rhombohedral AsB4PSb2 in R3m, rhombohedral
functional: rSCAN
ΔHf: 0.14 eV/atom

hexagonal ordered Zr2Se0.5S0.5 in P-6m2, hexagonal
functional: DFT-HSE06
remark: doubtful: it includes the strain energy of another functional's geometry
ΔHf: -1.14 eV/atom

rhombohedral ordered Rb2Se0.5Te0.5 in R-3m, rhombohedral
functional: DFT-r2SCAN
electron effective mass m*: 0.32 m₀

trigonal ordered In0.5Ga0.5P0.25As0.75 in P3m1, trigonal, at 4 GPa
functional: DFT-HSE06
lowest zone-center optical phonon frequency (negative if imaginary): 38.87 cm⁻¹

trigonal SSe7Sn3Ti in P3m1, trigonal
functional: HSE06+D3(BJ)
ΔHf: -0.65 eV/atom

Li2Pd3Zn in P4/mmm
functional: MACE-MPA-0 (machine-learned potential)
remark: without LO-TO splitting
highest phonon wavenumber at q = 0 (without LO–TO splitting): 386 cm⁻¹

orthorhombic ordered In0.8Ga0.2P0.2As0.8 in Imm2, orthorhombic
functional: DFT-r2SCAN
ΔHf: -0.39 eV/atom

orthorhombic AlCuLa2 in Pmm2, orthorhombic
functional: DFT-HSE06
remark: doubtful: it includes the strain energy of another functional's geometry
ΔHf: -0.24 eV/atom

monoclinic Br2S2Zr in C2/m, monoclinic
functional: vdW-DF-C09
volume per atom: 25.1 Å³ per atom

trigonal GaZn2 in P-3m1, trigonal
functional: rSCAN
calculated bandgap: 0.00 eV

tetragonal HfIr2Si2 in I4/mmm, tetragonal
functional: DFT-HSE06
ΔHf: -1.02 eV/atom

trigonal Hf2N (dihafnium nitride) in P-3m1, trigonal
functional: DFT-r2SCAN
lowest zone-center optical phonon frequency (negative if imaginary): 113.8 cm⁻¹
ρph(300 K) in the ab plane: 44.10 μΩ·cm
phonon resistivity ρph parallel to c at T = 300 K: 38.24 μΩ·cm
EPC constant λ: 0.609
300 K electron mean free path: 3.212 nm

orthorhombic Al5As6In in C222, orthorhombic
functional: DFT-PBEsol
remark: without LO-TO splitting
highest phonon wavenumber at q = 0 (without LO–TO splitting): 375 cm⁻¹

tetragonal ordered CaSe0.75Te0.25 in I4/mmm, tetragonal
functional: DFT-r2SCAN
remark: without LO-TO splitting
highest phonon wavenumber at q = 0 (without LO–TO splitting): 230 cm⁻¹

triclinic KSSe2Sn in P-1, triclinic
functional: DFT-r2SCAN
crystallographic density Dx: 3.749 g cm⁻³
⟨dNN⟩: 2.619 angstrom
unit cell dimension a: 6.943 angstrom
cell length b: 6.984 angstrom
cell parameter along the c axis: 7.897 angstrom
average distance from S to the nearest atom: 2.104 angstrom

AgSn4 in I4/mmm
functional: PET-OMat-S (machine-learned potential)
lowest zone-center optical phonon frequency (negative if imaginary): 17.46 cm⁻¹